Computed values

When Ba$_2$NbO$_6$Rh (P6$_3$/mmc, #194) is calculated with DFT-r2SCAN, the rms displacement at 298 K (O, c) is 0.083 Å and the rms displacement at 298 K (O, perpendicular to c) is 0.083 Å.

When La4SbTe2Se (P2/m) is calculated with r2SCAN+rVV10, the rms displacement at 298 K (La, a) is 0.096 Å, the rms displacement at 298 K (La, b) is 0.095 Å, the rms displacement at 298 K (La, c) is 0.095 Å, the rms displacement at 298 K (Sb, a) is 0.087 Å, the rms displacement at 298 K (Sb, b) is 0.086 Å and the rms displacement at 298 K (Sb, c) is 0.090 Å.

When ordered Sr$_{0.5}$Ca$_{0.5}$GaN (P4mm, #99) is calculated with DFT-r2SCAN, the rms displacement at 298 K (N, c) is 0.077 Å and the rms displacement at 298 K (N, perpendicular to c) is 0.096 Å.

When CdSO₄ (#63) is calculated with DFT-r2SCAN, the rms displacement at 298 K (Cd, a) is 0.122 Å, the rms displacement at 298 K (Cd, b) is 0.109 Å, the rms displacement at 298 K (Cd, c) is 0.090 Å, the rms displacement at 298 K (S, a) is 0.080 Å, the rms displacement at 298 K (S, b) is 0.091 Å and the rms displacement at 298 K (S, c) is 0.094 Å.

We ran DFT-r2SCAN on Pb$_3$SiZr$_5$ (P6$_3$/mcm, #193) and found that its rms displacement at 298 K (Zr, c) is 0.075 Å, its rms displacement at 298 K (Zr, perpendicular to c) is 0.076 Å, its rms displacement at 298 K (Pb, c) is 0.079 Å, its rms displacement at 298 K (Pb, perpendicular to c) is 0.071 Å, its rms displacement at 298 K (Si, c) is 0.103 Å and its rms displacement at 298 K (Si, perpendicular to c) is 0.074 Å.

When Cr$_2$O$_4$Sr (Pmmn, #59) is calculated with r2SCAN+U, the rms displacement at 298 K (O, a) is 0.070 Å, the rms displacement at 298 K (O, b) is 0.072 Å and the rms displacement at 298 K (O, c) is 0.067 Å.

When Ba$_2$Bi$_2$O$_2$Se$_3$ (C2/m, #12) is calculated with r2SCAN+rVV10, the rms displacement at 298 K (O, a) is 0.109 Å, the rms displacement at 298 K (O, b) is 0.103 Å, the rms displacement at 298 K (O, c) is 0.102 Å, the rms displacement at 298 K (Se, a) is 0.111 Å, the rms displacement at 298 K (Se, b) is 0.099 Å and the rms displacement at 298 K (Se, c) is 0.137 Å.

When CaGa$_2$S$_4$ (calcium thiogallate) (Cccm, #66) is calculated with DFT-r2SCAN, the rms displacement at 298 K (Ca, a) is 0.134 Å, the rms displacement at 298 K (Ca, b) is 0.117 Å, the rms displacement at 298 K (Ca, c) is 0.110 Å, the rms displacement at 298 K (Ga, a) is 0.078 Å, the rms displacement at 298 K (Ga, b) is 0.105 Å and the rms displacement at 298 K (Ga, c) is 0.106 Å.

When Nb$_2$O$_3$ (niobium(III) oxide) (R-3, #148) is calculated with DFT-r2SCAN, the rms displacement at 298 K (Nb, c) is 0.053 Å, the rms displacement at 298 K (Nb, perpendicular to c) is 0.054 Å, the rms displacement at 298 K (O, c) is 0.074 Å and the rms displacement at 298 K (O, perpendicular to c) is 0.073 Å.

When CdV$_2$O$_6$ (cadmium metavanadate) (C2/m, #12) is calculated with DFT-r2SCAN, the rms displacement at 298 K (O, a) is 0.133 Å, the rms displacement at 298 K (O, b) is 0.105 Å and the rms displacement at 298 K (O, c) is 0.106 Å.

When SrMn2F6 (C2/m) is calculated with r2SCAN+U, the rms displacement at 298 K (F, a) is 0.150 Å, the rms displacement at 298 K (F, b) is 0.159 Å and the rms displacement at 298 K (F, c) is 0.146 Å.

When AlCmO$_3$ (R-3c, #167) is calculated with DFT-r2SCAN, the rms displacement at 298 K (Al, c) is 0.057 Å, the rms displacement at 298 K (Al, perpendicular to c) is 0.057 Å, the rms displacement at 298 K (Cm, c) is 0.073 Å, the rms displacement at 298 K (Cm, perpendicular to c) is 0.065 Å, the rms displacement at 298 K (O, c) is 0.084 Å and the rms displacement at 298 K (O, perpendicular to c) is 0.075 Å.

When Cu₂GaBSe₄ (I4̄, No. 82) is calculated with DFT-r2SCAN, the rms displacement at 298 K (Cu, c) is 0.116 Å, the rms displacement at 298 K (Cu, perpendicular to c) is 0.116 Å, the rms displacement at 298 K (Ga, c) is 0.087 Å, the rms displacement at 298 K (Ga, perpendicular to c) is 0.092 Å, the rms displacement at 298 K (B, c) is 0.086 Å and the rms displacement at 298 K (B, perpendicular to c) is 0.088 Å.

We ran DFT-r2SCAN on S$_4$Sc$_2$Sr (Pnma, #62) and found that its rms displacement at 298 K (S, a) is 0.086 Å, its rms displacement at 298 K (S, b) is 0.082 Å and its rms displacement at 298 K (S, c) is 0.086 Å.

When YPtGa (Pnma) is calculated with DFT-r2SCAN, the rms displacement at 298 K (Y, a) is 0.084 Å, the rms displacement at 298 K (Y, b) is 0.089 Å, the rms displacement at 298 K (Y, c) is 0.086 Å, the rms displacement at 298 K (Pt, a) is 0.093 Å, the rms displacement at 298 K (Pt, b) is 0.077 Å and the rms displacement at 298 K (Pt, c) is 0.084 Å.

We ran DFT-r2SCAN on GeO$_8$P$_2$Sr (C2/c, #15) and found that its rms displacement at 298 K (P, a) is 0.070 Å, its rms displacement at 298 K (P, b) is 0.059 Å, its rms displacement at 298 K (P, c) is 0.065 Å, its rms displacement at 298 K (O, a) is 0.085 Å, its rms displacement at 298 K (O, b) is 0.087 Å and its rms displacement at 298 K (O, c) is 0.088 Å.

When ordered Mg$_{0.75}$Cd$_{0.125}$Zn$_{0.125}$O (P4/mmm, #123) is calculated with DFT-r2SCAN, the rms displacement at 298 K (Mg, c) is 0.069 Å, the rms displacement at 298 K (Mg, perpendicular to c) is 0.071 Å, the rms displacement at 298 K (Cd, c) is 0.066 Å, the rms displacement at 298 K (Cd, perpendicular to c) is 0.056 Å, the rms displacement at 298 K (Zn, c) is 0.058 Å and the rms displacement at 298 K (Zn, perpendicular to c) is 0.074 Å.

We ran r2SCAN+U on SrFe3(PO4)3 (Imma) and found that its rms displacement at 298 K (Sr, a) is 0.096 Å, its rms displacement at 298 K (Sr, b) is 0.105 Å, its rms displacement at 298 K (Sr, c) is 0.075 Å, its rms displacement at 298 K (Fe, a) is 0.071 Å, its rms displacement at 298 K (Fe, b) is 0.072 Å and its rms displacement at 298 K (Fe, c) is 0.079 Å.

We ran DFT-r2SCAN on O$_{12}$RhY$_6$ (R-3, #148) and found that its rms displacement at 298 K (Y, c) is 0.067 Å, its rms displacement at 298 K (Y, perpendicular to c) is 0.068 Å, its rms displacement at 298 K (Rh, c) is 0.056 Å, its rms displacement at 298 K (Rh, perpendicular to c) is 0.056 Å, its rms displacement at 298 K (O, c) is 0.078 Å and its rms displacement at 298 K (O, perpendicular to c) is 0.082 Å.

When SrGeO$_3$ (strontium germanate) (C2/c, #15) is calculated with DFT-r2SCAN, the rms displacement at 298 K (O, a) is 0.103 Å, the rms displacement at 298 K (O, b) is 0.118 Å and the rms displacement at 298 K (O, c) is 0.110 Å.

When FeNi$_2$Se$_4$ (C2/m, #12) is calculated with DFT-r2SCAN, the rms displacement at 298 K (Se, a) is 0.100 Å, the rms displacement at 298 K (Se, b) is 0.086 Å and the rms displacement at 298 K (Se, c) is 0.087 Å.

We ran DFT-r2SCAN on Ge$_2$O$_6$SnZn (C2/c, #15) and found that its rms displacement at 298 K (Ge, a) is 0.089 Å, its rms displacement at 298 K (Ge, b) is 0.099 Å, its rms displacement at 298 K (Ge, c) is 0.078 Å, its rms displacement at 298 K (O, a) is 0.145 Å, its rms displacement at 298 K (O, b) is 0.141 Å and its rms displacement at 298 K (O, c) is 0.101 Å.

We ran DFT-r2SCAN on TaFeGe (Pnma) and found that its rms displacement at 298 K (Ge, a) is 0.065 Å, its rms displacement at 298 K (Ge, b) is 0.064 Å and its rms displacement at 298 K (Ge, c) is 0.070 Å.

We ran r2SCAN+rVV10 on CsEuAsS3 (P21/c) and found that its rms displacement at 298 K (As, a) is 0.143 Å, its rms displacement at 298 K (As, b) is 0.113 Å, its rms displacement at 298 K (As, c) is 0.118 Å, its rms displacement at 298 K (S, a) is 0.133 Å, its rms displacement at 298 K (S, b) is 0.147 Å and its rms displacement at 298 K (S, c) is 0.148 Å.